Formula & Symmetry & Functional & Result \\
\hline
MgMn2(BO3)2 & R3 & r2SCAN+U shifted to the HSE06 gap & n(0) 1.76; high-frequency dielectric constant 3.08; refractive index at 589 nm 1.78; Δn (long-wavelength limit) 0.053; Δn at 589 nm 0.056; Vd 51 \\
Mn3Ga2Cl8 & C2/m & r2SCAN+U+rVV10 shifted to the HSE06 gap & n(0) 1.89; high-frequency dielectric constant 3.59; refractive index at 589 nm 1.95; Δn (long-wavelength limit) 0.032; Δn at 589 nm 0.038; Vd 24 \\
Sr2GdCu2GaO7 & Ima2 & r2SCAN shifted to the HSE06 gap & n(0) 2.12; high-frequency dielectric constant 4.51; refractive index at 589 nm 2.25; Δn (long-wavelength limit) 0.310; Δn at 589 nm 0.438; Vd 9.8 \\
Pb2MgWO6 & Fm-3m & r2SCAN shifted to the HSE06 gap & n(0) 2.44; high-frequency dielectric constant 5.97; refractive index at 589 nm 2.55; Vd 18; energy at which direct absorption first reaches 1 per micrometre 4.01 eV; computed absorption onset energy minus bandgap 0.49 eV \\
YTaO4 & Cmc21 & r2SCAN shifted to the HSE06 gap & n(0) 2.04; high-frequency dielectric constant 4.15; refractive index at 589 nm 2.08; Δn (long-wavelength limit) 0.032; Δn at 589 nm 0.035; Vd 36 \\
C19H14NOPS & P-1 & r2SCAN+rVV10 shifted to the HSE06 gap & n(0) 1.84; high-frequency dielectric constant 3.40; refractive index at 589 nm 1.91; Δn (long-wavelength limit) 0.184; Δn at 589 nm 0.217; Vd 18 \\
K3Tl3VBr8 & R-3m & r2SCAN+U+rVV10 shifted to the HSE06 gap & n(0) 1.81; high-frequency dielectric constant 3.29; refractive index at 589 nm 1.86; Δn (long-wavelength limit) 0.048; Δn at 589 nm 0.056; Vd 25 \\
Sr2Te2S5 & P-1 & r2SCAN+rVV10 shifted to the HSE06 gap & n(0) 2.93; high-frequency dielectric constant 8.59; refractive index at 589 nm 2.77; Δn (long-wavelength limit) 1.324; Δn at 589 nm 0.750; energy at which direct absorption first reaches 1 per micrometre 1.40 eV \\
Ca5Co2Sc2O12 & C2 & r2SCAN+U shifted to the HSE06 gap & n(0) 2.12; high-frequency dielectric constant 4.49; refractive index at 589 nm 2.23; Δn (long-wavelength limit) 0.172; Δn at 589 nm 0.203; Vd 13 \\
C20H14F4O4 & P-1 & r2SCAN+rVV10 shifted to the HSE06 gap & n(0) 1.77; high-frequency dielectric constant 3.14; refractive index at 589 nm 1.84; Δn (long-wavelength limit) 0.514; Δn at 589 nm 0.630; Vd 13 \\
TlAlBr4 & P2/c & r2SCAN+rVV10 shifted to the HSE06 gap & n(0) 1.89; high-frequency dielectric constant 3.56; refractive index at 589 nm 1.93; Δn (long-wavelength limit) 0.033; Δn at 589 nm 0.037; Vd 27 \\
Fr3PaF8 & I4/mmm & r2SCAN shifted to the HSE06 gap+SOC & n(0) 1.54; high-frequency dielectric constant 2.38; refractive index at 589 nm 1.55; Δn (long-wavelength limit) 0.001; Δn at 589 nm 0.001; Vd 63 \\
Rb3La2NpTe6 & C2/m & r2SCAN+rVV10 shifted to the HSE06 gap & n(0) 2.37; high-frequency dielectric constant 5.62; refractive index at 589 nm 2.62; Δn (long-wavelength limit) 0.183; Δn at 589 nm 0.357; energy at which direct absorption first reaches 1 per micrometre 2.30 eV \\
CaTa2O6 & P-31m & r2SCAN shifted to the HSE06 gap & n(0) 1.98; high-frequency dielectric constant 3.91; refractive index at 589 nm 2.02; Δn (long-wavelength limit) 0.135; Δn at 589 nm 0.146; Vd 37 \\
Ba3Mn2PtO9 & R-3m & r2SCAN+U shifted to the HSE06 gap & n(0) 2.30; high-frequency dielectric constant 5.29; refractive index at 589 nm 2.42; Δn (long-wavelength limit) 0.171; Δn at 589 nm 0.192; Vd 13 \\
Cs6H2ClF3 & C2/m & r2SCAN+rVV10 shifted to the HSE06 gap & n(0) 1.60; high-frequency dielectric constant 2.57; refractive index at 589 nm 1.63; Δn (long-wavelength limit) 0.009; Δn at 589 nm 0.010; Vd 34 \\
C13H22O3 & P21 & r2SCAN+rVV10 shifted to the HSE06 gap & n(0) 1.62; high-frequency dielectric constant 2.63; refractive index at 589 nm 1.63; Δn (long-wavelength limit) 0.048; Δn at 589 nm 0.051; Vd 70 \\
MgBe2Se3 & Cc & r2SCAN shifted to the HSE06 gap & n(0) 2.27; high-frequency dielectric constant 5.15; refractive index at 589 nm 2.35; Δn (long-wavelength limit) 0.009; Δn at 589 nm 0.011; Vd 22 \\
Sr2BiAlTe5 & Cmc21 & r2SCAN shifted to the HSE06 gap+SOC & n(0) 3.22; high-frequency dielectric constant 10.4; refractive index at 589 nm 3.54; Δn (long-wavelength limit) 0.150; Δn at 589 nm 0.542; energy at which direct absorption first reaches 1 per micrometre 1.44 eV \\
SrMnPtO6 & P312 & r2SCAN shifted to the HSE06 gap & n(0) 2.95; high-frequency dielectric constant 8.70; Δn (long-wavelength limit) 0.713; Δn at 589 nm 1.798; energy at which direct absorption first reaches 1 per micrometre 1.26 eV; computed absorption onset energy minus bandgap 0.13 eV \\
Na3LuSi2O7 & P63/m & r2SCAN shifted to the HSE06 gap & n(0) 1.59; high-frequency dielectric constant 2.54; refractive index at 589 nm 1.61; Δn (long-wavelength limit) 0.003; Δn at 589 nm 0.004; Vd 61 \\
Mn2FeNbO6 & R3 & r2SCAN+U shifted to the HSE06 gap & n(0) 2.29; high-frequency dielectric constant 5.24; refractive index at 589 nm 2.46; Δn (long-wavelength limit) 0.132; Δn at 589 nm 0.196; Vd 6.4 \\
K3Y2ScSe6 & C2/m & r2SCAN+rVV10 shifted to the HSE06 gap & n(0) 2.30; high-frequency dielectric constant 5.30; refractive index at 589 nm 2.46; Δn (long-wavelength limit) 0.132; Δn at 589 nm 0.188; Vd 10 \\
AgZnPdF6 & C2/c & r2SCAN shifted to the HSE06 gap & n(0) 1.99; high-frequency dielectric constant 3.97; refractive index at 589 nm 2.42; Δn (long-wavelength limit) 0.199; Δn at 589 nm 0.509; energy at which direct absorption first reaches 1 per micrometre 1.83 eV \\
Rb2B4O7 & P-1 & r2SCAN shifted to the HSE06 gap & n(0) 1.56; high-frequency dielectric constant 2.44; refractive index at 589 nm 1.57; Δn (long-wavelength limit) 0.021; Δn at 589 nm 0.022; Vd 83 \\
Ca3SiO & Imma & r2SCAN shifted to the HSE06 gap & n(0) 3.55; high-frequency dielectric constant 12.6; refractive index at 589 nm 3.29; Δn (long-wavelength limit) 0.015; Δn at 589 nm 0.034; energy at which direct absorption first reaches 1 per micrometre 0.60 eV \\
Sr2Ga2S5 & Pbca & r2SCAN shifted to the HSE06 gap & n(0) 2.23; high-frequency dielectric constant 4.97; refractive index at 589 nm 2.32; Δn (long-wavelength limit) 0.025; Δn at 589 nm 0.026; Vd 19 \\
Na3Eu(PO4)2 & C2/m & r2SCAN shifted to the HSE06 gap & n(0) 1.65; high-frequency dielectric constant 2.71; refractive index at 589 nm 1.69; Δn (long-wavelength limit) 0.074; Δn at 589 nm 0.107; Vd 16 \\
C16H10F2O3 & P-1 & r2SCAN+rVV10 shifted to the HSE06 gap & n(0) 1.88; high-frequency dielectric constant 3.55; refractive index at 589 nm 1.98; Δn (long-wavelength limit) 0.557; Δn at 589 nm 0.699; Vd 10 \\
YCuW2O8 & P2/c & r2SCAN shifted to the HSE06 gap & n(0) 2.39; high-frequency dielectric constant 5.70; refractive index at 589 nm 2.70; Δn (long-wavelength limit) 0.337; Δn at 589 nm 0.548; energy at which direct absorption first reaches 1 per micrometre 2.33 eV \\
KRhF6 & R-3 & r2SCAN shifted to the HSE06 gap & n(0) 1.81; high-frequency dielectric constant 3.27; refractive index at 589 nm 2.87; Δn (long-wavelength limit) 0.110; Δn at 589 nm 2.333; energy at which direct absorption first reaches 1 per micrometre 2.09 eV \\
MnTaO4 & P2/c & r2SCAN+U shifted to the HSE06 gap & n(0) 2.30; high-frequency dielectric constant 5.27; refractive index at 589 nm 2.47; Δn (long-wavelength limit) 0.220; Δn at 589 nm 0.281; energy at which direct absorption first reaches 1 per micrometre 2.28 eV \\